First-principles data

compound & theory & remark & static dielectric constant \\
\hline
amorphous Hf59Nb19La12Zr10 oxide & DFT (r2SCAN) & a learned potential made the glass & 23.8 \\
amorphous silicon calcium oxide (Ca/(Si+Ca) = 0.29) & DFT (r2SCAN) & a learned potential made the glass & 6.41 \\
a-BSiON (21.3 at.% B, 18.1 at.% Si, 45.4 at.% O and 15.1 at.% N) & DFT (r2SCAN) & a learned potential made the glass & 4.27 \\
amorphous aluminum hafnium oxide (Hf/(Al+Hf) = 0.34) & DFT (r2SCAN) & a learned potential made the glass & 12.8 \\
a-Se-As-Ge (33 at.% As and 6 at.% Ge, balance Se) & DFT (r2SCAN) & a learned potential made the glass & 10.4 \\
amorphous Ge30Si16S27Se27 & DFT (r2SCAN) & a learned potential made the glass & 12.4 \\
amorphous Si19Ge14Se67 & DFT (r2SCAN) & a learned potential made the glass & 7.25 \\
amorphous boron silicon barium oxide (Si/(B+Si+Ba) = 0.3, Ba/(B+Si+Ba) = 0.16) & DFT (r2SCAN) & a learned potential made the glass & 5.62 \\
a-IGZO (Zn:In:Ga = 48:40:12) & DFT (r2SCAN) & a learned potential made the glass & 13.4 \\
a-SiBAlON (25.9 at.% Si, 8.9 at.% B, 2.2 at.% Al, 52.3 at.% O and 10.7 at.% N) & DFT (r2SCAN) & a learned potential made the glass & 4.45 \\
a-SiBON (21.8 at.% Si, 18.5 at.% B, 36.4 at.% O and 23.3 at.% N) & DFT (r2SCAN) & a learned potential made the glass & 4.82 \\
a-Si$_{0.587}$C$_{0.413}$:H (25 at.% H, 2.415 g/cm3) & DFT (r2SCAN) & a learned potential made the glass & 11.5 \\
a-SiCaON (33.1 at.% Si, 9.3 at.% Ca, 21.9 at.% O and 35.7 at.% N) & DFT (r2SCAN) & a learned potential made the glass & 9.68 \\
a-ITZO (Sn:Zn:In = 57:25:18) & DFT (r2SCAN) & a learned potential made the glass & 14.6 \\
amorphous Hf48Al24La16Ta12 oxide & DFT (r2SCAN) & a learned potential made the glass & 17.7 \\
a-AlSiHfON (16.1 at.% Al, 13.4 at.% Si, 8.8 at.% Hf, 47.4 at.% O and 14.2 at.% N) & DFT (r2SCAN) & a learned potential made the glass & 9.51 \\
amorphous silicon barium aluminum phosphorus oxide (Ba/(Si+Ba+Al+P) = 0.16, Al/(Si+Ba+Al+P) = 0.1, P/(Si+Ba+Al+P) = 0.06) & DFT (r2SCAN) & a learned potential made the glass & 5.97 \\
amorphous Al47Ti30Hf15Si8 oxide & DFT (r2SCAN) & a learned potential made the glass & 13.8 \\
a-Se-Ge-Ga-In (30 at.% Ge, 16 at.% Ga and 15 at.% In, balance Se) & DFT (r2SCAN) & a learned potential made the glass & 23.5 \\
a-IZO (In:Zn = 90:10) & DFT (r2SCAN) & a learned potential made the glass & 15.5 \\
amorphous H49Si40N11 at 1.801 g/cm³ & DFT (r2SCAN) & a learned potential made the glass & 7.09 \\
amorphous hafnium tantalum lanthanum oxide (Ta/(Hf+Ta+La) = 0.27, La/(Hf+Ta+La) = 0.21) & DFT (r2SCAN) & a learned potential made the glass & 20.4 \\
a-Se-Ge-Sb (38 at.% Ge and 19 at.% Sb, balance Se) & DFT (r2SCAN) & a learned potential made the glass & 22.3 \\
amorphous Sn53Zn23In18Ga6 oxide & DFT (r2SCAN) & a learned potential made the glass & 15.0 \\
amorphous silicon aluminum boron oxide (Al/(Si+Al+B) = 0.33, B/(Si+Al+B) = 0.12) & DFT (r2SCAN) & a learned potential made the glass & 5.09 \\
a-AlHfSiON (15.3 at.% Al, 13.3 at.% Hf, 11.7 at.% Si, 32.8 at.% O and 26.8 at.% N) & DFT (r2SCAN) & a learned potential made the glass & 12.2 \\
amorphous hafnium titanium tantalum oxide (Hf$_{0.83}$Ti$_{0.09}$Ta$_{0.08}$O$_{2.04}$) & DFT (r2SCAN) & a learned potential made the glass & 19.0 \\
amorphous lanthanum titanium hafnium lutetium oxide (Ti/(La+Ti+Hf+Lu) = 0.3, Hf/(La+Ti+Hf+Lu) = 0.15, Lu/(La+Ti+Hf+Lu) = 0.08) & DFT (r2SCAN) & a learned potential made the glass & 24.1 \\
amorphous hafnium yttrium aluminum oxide (Y/(Hf+Y+Al) = 0.36, Al/(Hf+Y+Al) = 0.09) & DFT (r2SCAN) & a learned potential made the glass & 19.4 \\
a-HfAlON (22.4 at.% Hf, 16.3 at.% Al, 45.4 at.% O and 15.9 at.% N) & DFT (r2SCAN) & a learned potential made the glass & 16.4 \\
amorphous Sn40Zn34Ga26 oxide & DFT (r2SCAN) & a learned potential made the glass & 13.8 \\
amorphous silicon zinc magnesium oxide (Zn/(Si+Zn+Mg) = 0.14, Mg/(Si+Zn+Mg) = 0.11) & DFT (r2SCAN) & a learned potential made the glass & 5.32 \\